Calculated properties

Q: What does ωB97M-V//r2SCAN+rVV10 give for the reaction O-[C10H23Si]* + HfCl4 → O-HfCl3* + [C10H23Si]Cl at a full inhibitor layer of (dimethylamino)dimethyl(octyl)silane (bound by SiMe2(nOct)(NMe2) + H* → SiC10H23* + C2H7N; 2.8 per nm²), less one molecule per cell, on a-SiO<sub>2</sub> (4.1 OH/nm²) (1.45 nm² supercell) (remark: not checked against measurements; one patch of a glass that a learned potential made; the reference layer relaxed to a lower form; the slab has a lower form)?
A: The reaction energy (from the separated reactants to the adsorbed products) is -0.39 eV.

Q: What does transition-state theory on r2SCAN+rVV10 give for Mo(CO)6 adsorbed on a full inhibitor layer of acetic acid (bound by AcOH → C2H3O2* + ½ H2; 5.6 per nm²) on bare TiN(100) (1.78 nm² cell, gas at 10 Pa) (remark: not checked against measurements; with estimated vibrations)?
A: The log10 of the equilibrium fractional coverage by the intact molecule, ignoring reactions (250 °C) is -8.5.